Computed values

| Formula | Space group | System | Theory | Result |
|---|---|---|---|---|
| Ca3WO6 | P21/c | +2.4% uniaxial strain along [100] | r2SCAN | longest distance from W to its first shell of neighbours 1.943 Å; mean transverse strain -0.659 % |
| In₂PdF₅ | P4/mmm | ε_biax = +1% in the (001) plane | PBEsol+DMFT | calculated band gap 0.00 eV |